Computed values

compound & space group & theory & result \\
\hline
Rb2AsCl5 & I4mm & r²SCAN+rVV10 & hole eff. mass (ab plane) 1.6 m_0 \\
Ga$_{4}$PdRhEu$_{2}$ & #38 & r2SCAN meta-GGA & atomic volume 20 Å^3/atom \\
Mg2ZnIn & Pmmm & r2SCAN meta-GGA & lightness in the CIE L*a*b* color space 92; CIELAB a* -4; CIELAB b* (+ yellow, − blue) -3; colour coordinate C* (CIELAB) 5 \\
La3AuSnS7 & P63 & r2SCAN meta-GGA & dE_g/dP 2.8 meV/GPa; calculated band-gap deformation potential dE_g/d ln V -0.17 eV; calculated volume deformation potential of the minimum direct band gap -0.22 eV; modulus of hydrostatic compression 62.0 GPa \\
BaH$_{2}$At & #69 & r²SCAN+rVV10 & hole DOS effective mass 2.8 m_0; effective density of states in the valence band at 300 K 1.2e+20 cm^-3; splitting of the top two valence bands 0.89 eV \\
BaLaZn2Ge2 & P-3m1 & r2SCAN meta-GGA & V$_{zz}$ at the Ba nucleus -6.36 ×10²¹ V/m²; η$_{Q}$(Ba) 0.00; modulus of the barium nuclear quadrupole coupling e²Qq/h 36.3 MHz; highest NQR transition frequency for Ba 18.2 MHz; V$_{zz}$ at the La nucleus 2.59 ×10²¹ V/m²; η$_{Q}$(La) 0.00 \\
InBi$_{2}$S$_{4}$I & #12 & r²SCAN+rVV10 & atomic volume 26 Å^3/atom \\
CuNi$_{3}$Mg$_{2}$ & #166 & r2SCAN meta-GGA & bulk modulus 129 GPa \\